First-principles data

Crystal  Symmetry  Case  Method  Remark  me* [m_0]
trigonal Be1 Cd3 S2 Se2  No. 156  -  DFT-r2SCAN  -  0.17
rhombohedral Cd1 Mg2 O5 Zn2  No. 160  ε = +3% along [0001], all other strain components zero  DFT-PBEsol  -  0.18
Mo1 S1 Se1  -  nanosheet, uniaxial strain of +1.6% in the sheet plane, transverse to the shortest primitive vector  DFT (LDA)  doubtful  0.50
alpha-cesium antimony chloride  No. 150  under 8 GPa  revPBE+D3(BJ)  -  0.37
monoclinic ordered Si2.5Ge0.5N4  No. 6  +1.5% strain applied along the [100] axis  GFN1-xTB (tight binding)  doubtful  0.71
sinoite (disilicon dinitride oxide)  -  under biaxial strain of -0.5% in the (001) plane  DFT-PBE  -  0.45
Mg2GeSiO6  R3  -  DFT-PBE  -  0.39
tetragonal scandium niobate (ScNbO4)  No. 115  under 8 GPa  DFT-PBEsol  doubtful  0.60
Li5SbO5  C2/m  -3% uniaxial strain along [001]  GLLB-SC  -  0.63
monoclinic Al1 B2 Ga3 N6  No. 8  under 4 GPa  DFT-PBEsol  -  0.41
beta-Y2Si2O7  C2/m  -  DFT-PBE  -  0.53
rhombohedral Al1 Cu1 O6 Ti2  No. 146  -  r2SCAN+D3(BJ)  doubtful  3.15
rhombohedral Ga2 In1 Lu1 O6  No. 146  under biaxial strain of +1.6% in the (0001) plane  PBEsol+D3  -  0.24
SnSi7C8  Pm  -  DFT-PBEsol  -  0.35
monoclinic ordered AlAs0.75Sb0.25  No. 8  under biaxial strain of +3% in the (010) plane  DFT-PBEsol  -  0.09
orthorhombic ordered Ga0.2Al0.8P  No. 44  -  DFT-PBE  doubtful  0.34
monoclinic Fe1 H4 Mn1 O4  No. 10  -  rVV10  not the ground state; doubtful: the gap is so narrow that the bands may be inverted  2.96
GeSiC2  P3m1  -  DFT-PBE  -  0.33
monoclinic Cl4 Cu1 Y1  No. 10  -  DFT-r2SCAN  doubtful  1.30
tetragonal sulfur diiodide (SI2)  No. 136  -  rev-vdW-DF2  -  0.38
trigonal Cd2 Mg1 S3  No. 156  under biaxial strain of +2.4% in the (0001) plane  DFT-PBEsol  -  0.15
Cd4ZnSe5  I-4m2  -  PBEsol+D3(BJ)  -  0.07
Sr2MnTeO6  I4/m  -  PW91+U  not the ground state  0.44
CsKGe2Br6  Pm  -2% uniaxial strain along [100]  DFT-r2SCAN  -  0.56